crystal	space group	method	energy cost of exfoliation per unit area (ΔE_exf) [meV Å⁻²]	exfoliation energy E_exf (dispersion term omitted) [meV Å⁻²]
Ni2TaTe3	#11	r²SCAN+rVV10	22.3	5.7